When an O atom (bonded to H and O; accepting an H bond from O, donating an H bond to O) of intact adsorbed H2O2 on hydroxylated m-HfO2(001) at a bridging OH coverage of 7.6 nm⁻² (at a coverage of 0.95/nm²) is calculated with HSE06 ΔSCF on r2SCAN+rVV10 geometries (remark: not checked against measurements; less sure, as electrons probably drifted into a level that the hole pulls down), the chemical shift ΔEb of the O 1s photoelectron line, referred to O attached to H and a second O in gas-phase H2O2 is -2.15 eV.